DFT results

tetragonal GaPdSc3Sn in I4/mmm | HSE | heat of formation -0.7 eV/atom
monoclinic Ge2PtSe2Te2 in C2/m | LDA (remark: doubtful: it relaxed to a cell whose proportions differ from the given one's by over 8%) | heat of formation -0.3 eV/atom
Al5N2PSbAs in Cm | SevenNet-l3i5 (machine-learned potential) | heat of formation -0.5 eV/atom
monoclinic AlNb2Ta2V in C2/m | SCAN (remark: doubtful: it includes the strain energy of another functional's geometry) | heat of formation -0.1 eV/atom
orthorhombic AsK2PSi in Ima2 | vdW-DF3-opt1 | heat of formation -0.5 eV/atom
triclinic InSb2Se in P-1 | GGA-PBEsol | heat of formation -0.2 eV/atom
Se5S3 in P1 | rev-vdW-DF2 | heat of formation 0.1 eV/atom
monoclinic Se4Ta3Te2 in Cm | r2SCAN+D3(BJ) | heat of formation -0.7 eV/atom
rhombohedral Al4Cu2Ti in R3m | HSE (remark: doubtful: it includes the strain energy of another functional's geometry) | heat of formation -0.1 eV/atom
Ca2PbI6 in P-31m | r²SCAN (remark: doubtful: it includes the strain energy of another functional's geometry) | heat of formation -1.7 eV/atom
tetragonal AgCu in P4/nmm | PET-OMAD-S (machine-learned potential) | heat of formation 0.0 eV/atom
ZrP2O6F2 in P-3m1, sheet, 1 layer | rev-vdW-DF2 | heat of formation -2.8 eV/atom
orthorhombic ordered MnAlSi0.5Ge0.5 in Imma | PET-OMat-S (machine-learned potential) | heat of formation -0.3 eV/atom
tetragonal Al3Fe2Mn in P4/mmm | rev-vdW-DF2 (remark: doubtful: it includes the strain energy of another functional's geometry) | heat of formation -0.3 eV/atom
orthorhombic PtTa in Cmcm | GGA-PBEsol | heat of formation -0.6 eV/atom
Mo2Ru3Ni in P-6m2 | optPBE-vdW (remark: doubtful: it includes the strain energy of another functional's geometry) | heat of formation 0.1 eV/atom
hexagonal BGa5N6 in P-62m | RPA@r2SCAN | heat of formation -0.3 eV/atom
monoclinic AsS2Sb2 in C2/m | rev-vdW-DF2 | heat of formation -0.3 eV/atom
orthorhombic MoNbTa2Te8 in Imm2 | r2SCAN+rVV10 | heat of formation -0.4 eV/atom
triclinic Fe4Ni2Pd in P-1 | MACE-MPA-0 (machine-learned potential) | heat of formation 0.0 eV/atom
tetragonal CoNiSb2Zr2 in I-42d | r2SCAN+rVV10 | heat of formation -0.7 eV/atom
trigonal Bi2PY3 in P-3m1 | AM05 (remark: doubtful: it includes the strain energy of another functional's geometry) | heat of formation -1.2 eV/atom
trigonal Co7Ni2Pd in P3m1 | HSE | heat of formation -0.1 eV/atom
CaBi in P4/mmm | PET-MAD-S 1.6 (machine-learned potential) | heat of formation -0.9 eV/atom